Simulation summary

triclinic BiSi<sub>2</sub>Se<sub>6</sub> in P-1 was studied in r²SCAN+rVV10, where its calculated minimum direct energy gap equals 1.97 eV. Within DFT-HSE06, tetragonal VAs<sub>2</sub>O<sub>4</sub> in P4<sub>2</sub>/mbc is found to have a calculated minimum direct energy gap of 1.90 eV.